{"formula": "TaAs", "sg": "P63mc", "xc": "r²SCAN", "density [g/cm3]": 11.43, "average nearest-neighbor distance [angstrom]": 2.604, "unit-cell edge length a [angstrom]": 3.050, "c [angstrom]": 9.227, "mean distance between the arsenic site and the 4 closest atoms [angstrom]": 2.655}